Compound & Symmetry & Theory & Seebeck coefficient without doping at 600 K, with scattering in proportion to the density of states [μV/K] & Seebeck coefficient with 10²¹ electrons per cm³ at 600 K, with scattering in proportion to the density of states [μV/K] & Seebeck coefficient with 10²¹ holes per cm³ at 600 K, with scattering in proportion to the density of states [μV/K] \\
\hline
HgAs$_2$ & P6$_3$/mmc, hexagonal & Boltzmann transport with scattering in proportion to the density of states (r2SCAN's bands fitted to HSE06's, with spin-orbit coupling) & 21 & -21 & 1 \\